DFT results

1. InP, antisite In on the P sublattice (InP), charge 0, spin 1, about C3v symmetry, nucleus: In with 4 P at 2.55 to 2.56 Å, 6.48 Å from the atom with the most spin, mean of 6 alike: PBEsol on HSE06 geometries (remark: the isotropic part lacks core polarization) ¹¹⁵In isotropic hyperfine constant 30.6 MHz, axial hyperfine parameter b for indium-115 (with A∥ = a + 2b) 3.79 MHz
2. bixbyite In2O3, substitutional Os impurity at the In site (OsIn), charge +1, spin 1, on the In site with 6 O at a mean 2.18 Å, about Ci symmetry, nucleus: In with 6 O at 2.12 to 2.22 Å, 3.83 Å from the atom with the most spin, mean of 4 alike: r²SCAN on HSE06 geometries (remark: rough, as it's sensitive to the k-mesh; the isotropic part lacks core polarization) ¹¹⁵In isotropic hyperfine constant 12.6 MHz, axial hyperfine parameter b for indium-115 (with A∥ = a + 2b) 0.57 MHz